Computed values

We ran optB88-vdW//rev-vdW-DF2 on bond cleavage in Ta(NH$_{2}$)Cl$_{3}$* yielding Ta(NH)Cl$_{3}$* + H* on ε-TaN(10$\bar{1}$1) terminated by N atoms (remark: the same calculation in rev-vdW-DF2 missed its lab check; the saddle is mainly another motion than the bond's breaking; further bonds break past the saddle) and found that its forward activation barrier from the adsorbed reactant is 0.92 eV.

When a loss peak (mostly the Si-H stretch of SiH bonded to three Si) in the infrared difference spectrum (after less before, reacting groups only, field normal to the surface, 20 cm-1 line width) of the step Si-H* + HfCl4 → Si-Cl* + HfHCl3 on H-saturated Si(100)-2×1 (two H per dimer, one on each Si) (cell covering 1.2 square nanometres) is calculated with r²SCAN+rVV10 (remark: not checked against measurements; this method's intensities are noisy on Si and Ge, and weak ones by twofold or more; the product may have lower forms), the IR int. loss (normalized per cell, height-matched single line) is 17 km/mol.

When H$_{2}$O adsorbed on the Ru(10$\bar{1}$5) surface precovered with 8.9 × 10^14 O atoms/cm² (1.35 nm² of surface per periodic cell) is calculated with rev-vdW-DF2 (remark: this method missed its lab check on clean surfaces; the layer rearranges into a higher form than its reference, and a lower one may exist; the search may have missed a lower arrangement of the layer), the E$_{ads}$ (negative if bound) is -0.97 eV and the E$_{ads}$ − E$_{ads}$(clean surface), positive if weaker is -0.14 eV.

When atomic N adsorbed on diamond(100)-(2×1), with one H on each dimer atom (surface concentration 0.99E14 cm-2) is calculated with r²SCAN+rVV10 (remark: not checked against measurements; at best metastable, as a reacted form is lower in r2SCAN+rVV10), the adsorption energy E$_{ads}$ (negative = exothermic) is -0.09 eV and the adsorption energy with respect to 1/2 N$_{2}$(g) is 4.70 eV.

When an N atom (in C4H12NOSi; bonded to 2 C and Si; accepting an H bond from O) of the adsorbed product of the step O-SiH2(NEt2)* + N2O → O-SiH(NEt2)(OH)* + N2 (earlier: SiH2(NEt2)2 binds at O-H and loses NEt2 as HNEt2) on α-cristobalite SiO2(101) with 4.9 single silanols per nm² (coverage 0.61 per nm²) is calculated with HSE06 ΔSCF on r²SCAN+rVV10 geometries (remark: its lab check passed, but had no case like this; the product may have lower forms), the BE(N 1s) relative to E$_{vac}$ of the surface prior to adsorption (single-line experimental calibration) is 404.06 eV.

We ran r²SCAN on a Zn atom (bonded to 4 O; 3.60 Å from the defect) at an O vacancy holding one H (charge +1; as H on metal; the missing O was bonded to 1 In, 1 Ga and 1 Zn; nearest metals In at 2.0 Å, Zn at 2.0 Å, Ga at 3.4 Å, In at 3.6 Å and Zn at 4.1 Å) in low-density amorphous InGaZnO$_{4}$ (4.75 g/cm³) (remark: not checked against measurements; a learned potential made the glass; without the cell's charged background, about 0.2 eV higher per unit of positive charge; with the core hole its sign may differ) and found that its initial-state Zn 1s binding energy relative to the average for zinc in the defect-free film is 0.12 eV and its Zn 1s binding energy shift in the initial-state approximation, relative to the same atom without the defect is 0.01 eV.

When the point defect $\mathrm{F_{i}}$ in wurtzite GaN (spin magnetic moments of 1 and 0 μB in charge states 0 and -1, respectively) is calculated with r²SCAN (remark: one charge is never the lowest (negative U); such values missed their lab check), the effective vibrational energy ħΩ of the charge 0 state along the 0/-1 configuration coordinate is 19 meV, the E$_{rel}$ (q = -1, from the q = 0 geometry) is 1.89 eV, the Huang–Rhys factor on the q = -1 potential energy surface, starting from the q = 0 structure is 45 and the effective vibrational energy ħΩ of the charge -1 state along the 0/-1 configuration coordinate is 40 meV.

When the point defect $\mathrm{Na_{Ca}}$ in cubic CaF$_{2}$ is calculated with r²SCAN, the number of unpaired spins in charge state 0 is 1 and the number of unpaired spins in charge state -1 is 0.0.

When the reaction AlH(CH3)2F* + RhF5* → Rh(CH3)F5* + AlH(CH3)F* on Al/Rh-terminated RhAl(110) is calculated with harmonic transition-state theory on r²SCAN+rVV10//rev-vdW-DF2 (remark: the same calculation in rev-vdW-DF2 missed its lab check on barriers; a pose with a barely broken bond is lower; only an estimate, as no saddle converged), the log₁₀(k$_{1}$/s⁻¹), forward step, per site with θ = 1 for each adsorbed reactant, T = 200 °C is 2.5, the log₁₀(k$_{1}$/s⁻¹), forward step, per site with θ = 1 for each adsorbed reactant, T = 300 °C is 4.2 and the log₁₀(k$_{1}$/s⁻¹), forward step, per site with θ = 1 for each adsorbed reactant, T = 400 °C is 5.4.

We ran HSE06 (relaxed in HSE06) + transition-state theory with r²SCAN prefactors on interstitial H in amorphous In-Ga-Zn-O with an In:Ga:Zn atomic ratio of 2:1:1 (avg. over sites) (remark: a learned potential made the glass; not checked against measurements; only 8 of 32 sites gave a value; in r2SCAN it would probably ionise first at some sites; a larger cell would probably lower r2SCAN's barrier at most sites) and found that its log10 rate constant (s⁻¹) at 100 °C for transfer of H from metal to oxygen forming OH, lowest-barrier path, charge state -1 is -1.2, its log10 rate constant (s⁻¹) at 250 °C for transfer of H from metal to oxygen forming OH, lowest-barrier path, charge state -1 is 2.9 and its log10 rate constant (s⁻¹) at 400 °C for transfer of H from metal to oxygen forming OH, lowest-barrier path, charge state -1 is 5.2.

When gaseous RhI (name: rhodium monoiodide) is calculated with PBE0-D3(BJ)//ωB97X-D3(BJ) (remark: not checked against measurements), the EA (adiabatic) is 1.57 eV.

We ran PBEsol on rescaled r²SCAN geometries (VASP) on Ag-site Zn at the (111) ISF in cubic Ag (#225) (remark: not checked against measurements) and found that its segregation energy at the site closest to the fault plane (negative = bound) is -0.017 eV.

When the reaction Al* + 3 F* + 2 Hacac(g) → Al vacancy + AlF(acac)2(g) + 2 HF(g) at a top Al atom (originally bonded to 5 F) on AlF$_{3}$ (amorphous) (simulation cell with a 1.39 nm² cross-section parallel to the surface) is calculated with ωB97M-V//r²SCAN+rVV10 (remark: r2SCAN+rVV10 missed its lab check on which materials etch; one site of one small amorphous model), the ΔE$_{rxn}$ per atom removed (overall reaction) is 3.02 eV.

We ran LDA on wurtzite-type GaN substituted with beryllium on 18.8% of the cation sites and compensating nitrogen vacancies on 6.25% of the nitrogen sites (cell and ions relaxed to zero stress, single Ga$_{39}$Be$_{9}$N$_{45}$ SQS cell) (remark: not checked against measurements) and found that its open-circuit longitudinal sound velocity along the c axis is 8.04 km s⁻¹.

When monoclinic AgCuO$_{2}$ (#12) (relaxed using the r2SCAN functional, b the shortest axis and a the longest) is calculated with PBEsol + Boltzmann transport with a constant mean free path (remark: not checked against measurements; it has a gap, or nearly one, in some functional, so may be no metal; the lattice has imaginary phonons at 295 K in one or more functionals), the transverse orbital magnetoresistance ratio averaged over three axes for field times mean free path of 100 T nm is 1.1 %, the transverse orbital magnetoresistance ratio averaged over three axes for field times mean free path of 1000 T nm is 54 %, the longitudinal orbital MR (three-axis average, field × mean free path = 100 T nm) is 0.32 % and the longitudinal orbital MR (three-axis average, field × mean free path = 1000 T nm) is 11 %.

We ran ωB97M-V//ωB97X-D3(BJ) on gaseous RuCl2(CO) (name: carbonyldichlororuthenium) (remark: a ground state's spin is unsure) and found that its cation relaxation energy (E$_{relaxed}$ − E$_{neutral}$ geometry) is -0.34 eV.

When an unsupported (100) nanosheet comprising 6 cationic layers of antipolar Pbca-Hf$_{0.5}$Zr$_{0.5}$O$_{2}$ (orientation given for a 10.0 Å × 5.2 Å × 5.1 Å cell, alternating hafnium and zirconium planes, biaxial strain ε = +1.5%, bare surfaces) is calculated with HSE06 on r²SCAN+rVV10 geometries (remark: not checked against measurements; the k-mesh can miss a band edge), the χ (bulk CBM, two-surface average) is 3.10 eV.

We ran LAK on orthorhombic Mo$_{2}$OsB$_{2}$ (#58) (r2SCAN cell and atomic positions, with b > a > c) and found that its G/A (ballistic) across (001) is 0.740 ×10¹⁵ S/m², its G/A (ballistic) across (100) is 0.514 ×10¹⁵ S/m², its G/A (ballistic) across (010) is 0.618 ×10¹⁵ S/m², its G/A (ballistic) across (110) is 0.557 ×10¹⁵ S/m², its G/A (ballistic) across (101) is 0.700 ×10¹⁵ S/m² and its G/A (ballistic) across (011) is 0.726 ×10¹⁵ S/m².

When a 4-atom Co cluster on the bare TiN(100) surface (lowest total energy among the structures sampled, no cluster-surface reaction) is calculated with r²SCAN+rVV10 (remark: this method missed its lab check; the reference is hcp Co, though this method puts fcc lower), the per-atom energy with the bulk metal as zero is 1.61 eV.

When an In atom (with a share of the trapped electrons; neighbours O at 2.07, 2.09, 2.09 and 2.31 Å; nearest metal Ga at 2.79 Å; 1.86 Å from the defect) at an O vacancy (charge 0; the missing O was bonded to 3 In and 1 Ga; nearest metals Ga at 1.6 Å, In at 1.9 Å, In at 2.4 Å, In at 2.5 Å and In at 3.7 Å) in amorphous In-Ga oxide (In:Ga = 3:1) is calculated with r²SCAN (remark: such values missed their lab check, which had only other elements; a learned potential made the glass), the ¹¹⁵In quadrupolar coupling constant C_Q is 184 MHz and the quadrupolar asymmetry is 0.22.

We ran r²SCAN+rVV10 on a 6-atom iridium nucleus on the surface of monolayer MoTe$_{2}$ (lowest-energy 3D or upright configuration) and found that its shortest Ir-Ir distance in the cluster is 2.37 Å, its distance to the nearest surface Te atom is 2.49 Å, its Bader charge transfer from the cluster to the support (positive when the cluster loses electrons) is -1.41 e, its sum of the Hirshfeld spin moments of the cluster atoms is 0.5 Bohr magnetons and its E$_{adh}$, frozen free-cluster reference (positive = bound) is 8.99 eV.

We ran r²SCAN+rVV10 on rev-vdW-DF2 geometries on an ordered monolayer of the thiol C6H6S (R-SH → RS* + H*, R = phenyl, H* on a surface anion) on bare (001)-oriented monoclinic WO$_{3}$ surface (remark: this kind of calculation missed its lab check; at one density or more, protons moved, so the layer isn't quite the equation's product) and found that its surface density that minimises the energy per molecule, of the two values 1.84 and 3.69 is 3.69 molecules/nm².

When the gas-phase ion-pair formation e⁻ + SeMe(SMe) → SeMe⁺ + SMe⁻ + e⁻ is calculated with ωB97M-V//ωB97X-D3(BJ) (remark: not checked against measurements), the reaction threshold energy from thermochemistry at 0 K is 9.39 eV.

We ran harmonic transition-state theory on r²SCAN+rVV10//rev-vdW-DF2 on the surface reaction cyclo[CH$_{2}$CH$_{2}$CH$_{2}$CH$_{2}$CH$_{2}$CH$_{2}$](ads) → cyclo[CH$_{2}$CH$_{2}$CH$_{2}$CH$_{2}$CH$_{2}$CH](ads) + H(ads) on Co(0001) (remark: the same calculation in rev-vdW-DF2 missed its lab check on barriers) and found that its base-10 logarithm of the forward reaction rate constant in s⁻¹ at 200 °C is 3.9, its base-10 logarithm of the forward reaction rate constant in s⁻¹ at 300 °C is 5.4, its base-10 logarithm of the forward reaction rate constant in s⁻¹ at 400 °C is 6.4, its 300 °C reverse rate constant per site at unit coverages, log10(k/s⁻¹) is 6.8 and its log10 of the reactive sticking coefficient at 300 °C is -3.8.